DFT results

| formula | symmetry | functional | calculated energy band gap [eV] |
|---|---|---|---|
| Ca7CrSn4Se16 | C2/m | HSEsol | 0.0 |
| K₆Si₂O₇ | P2₁/c, no. 14 | GW (G0W0 from r²SCAN) | 6.8 |